HfTi3WC5 [R3m] | PET-OMat-S (machine-learned potential) | atomic volume 10.7 Å^3/atom
Y4AsSb2Se [Imma], Imma order with 46% unlike pairs | DFT-PBEsol | formation energy per atom -1.48 eV per atom
Sb3Al2P3As2 [R3m] | DFT (LDA) (remark: doubtful: it includes the strain energy of another functional's geometry) | formation energy per atom 0.05 eV per atom
natrochalcite-type RbH₃Cu₂S₂O₁₀ | SevenNet-0 (machine-learned potential) (remark: not the ground state) | wavenumber of the lowest-lying optical phonon at the Brillouin zone centre (negative if imaginary) -375.1 1/cm
RhAgSi₂ [P2₁/m, No. 11] | DFT-HSE06 (remark: doubtful) | formation energy per atom -0.33 eV per atom
SnZnNa₂S₄ [I-42m, No. 121] | DFT-r2SCAN | m_h* (harmonic average over directions) 1.587 m_0 | median photon energy of the optical transitions 6.545 eV
Cu₂KRb₃Sb₂ [Pm, No. 6] | DD-PBE0 | calculated band gap E_g 1.83 eV
ZrBaS₄ [C2/c, No. 15] | DFT-HSE06 | formation energy per atom -1.56 eV per atom
PdMnFe₂ [Fm-3m, No. 225], pressure: 20 GPa | MS-PBEl | calculated band gap E_g 0.00 eV
Mo₂NbHfN₄ [P-3m1, No. 164], P-3m1-ordered, unlike-pair fraction 33% | DFT-PBEsol | formation energy per atom -0.96 eV per atom
VNi7 [I4/mmm] | OFR2 (remark: doubtful: it includes the strain energy of another functional's geometry) | formation energy per atom -0.12 eV per atom
Sn₄Pb₄SeTe₇ [R3m, No. 160] | MACE-MPA-0 (machine-learned potential) | wavenumber of the lowest-lying optical phonon at the Brillouin zone centre (negative if imaginary) 19.54 1/cm
NaAgIn2Se4 [Aem2] | DFT-r2SCAN (remark: doubtful: it includes the strain energy of another functional's geometry) | formation energy per atom -0.71 eV per atom
CoLuGe₃ [I4mm, No. 107] | SevenNet-l3i5 (machine-learned potential) | compression modulus 101 GPa
TiNbSi4 [F222], -1.2% uniaxial strain along [010] | DFT-r2SCAN | atomic volume 14.1 Å^3/atom
AlGa₇Te₃Se₅ [P3m1, No. 156], (0001) in-plane biaxial strain of +1.5% | MACE-MPA-0+D3(BJ) (machine-learned potential) | atomic volume 26.9 Å^3/atom